## Ba1 Pt4 Si4 in I4/m
r²SCAN results
calculated band gap in the presence of spin-orbit coupling: 0.00 eV

## Co2 Ga1 Hf2 in Immm
r²SCAN results
calculated band gap in the presence of spin-orbit coupling: 0.00 eV

## K2 Mg1 O12 Os3 in R-3m
r²SCAN results
calculated band gap in the presence of spin-orbit coupling: 0.00 eV

## Au1 P1 Sb2 in Cm
HSE06 results
calculated band gap in the presence of spin-orbit coupling: 0.00 eV

## Ba3Mg2Au4Ga2 in P-3m1
r²SCAN results
calculated band gap in the presence of spin-orbit coupling: 0.00 eV

## BaPd2InSn in P4/nmm
r²SCAN results
calculated band gap in the presence of spin-orbit coupling: 0.00 eV

## Al5 Hf2 Zn1 in Pbam
r²SCAN results
calculated band gap in the presence of spin-orbit coupling: 0.00 eV

## Au1 Ti2 Zn1 in Pmmm
r²SCAN results
calculated band gap in the presence of spin-orbit coupling: 0.00 eV